Simulation summary

α-cristobalite SiO2(101) with 4.9 single silanols per nm², band of the bend of OH bonded to Si (mixed with the Si-O stretch of OH bonded to Si; motion of the slab's own bonds; 3 modes per cell) at the reacting site after the step O-H* + HfBr4 → O-HfBr3* + HBr, 1.6 nm² cell | PBEsol (remark: not checked against measurements; the product may have lower forms; less sure, as it couples to atoms that were held; rough, from few k-points) | total in-plane IR intensity per cell (both components added): 640 km/mol